Computed values

aqueous [Ca(HPO4)(H2O)7], dodecahedral, singlet, ligand bound by 1 phosphoryl O, protonated at phosphoryl O; ligand, in any protonation state: phosphate; B3LYP-D4/C-PCM with 12 explicit outer waters; mean bond length from Ca to the ligand's phosphoryl O: 2.365 Å; mean bond length from Ca to water: 2.530 Å; number of hydrogen bonds donated to the outer waters: 11; number of hydrogen bonds accepted from the outer waters: 10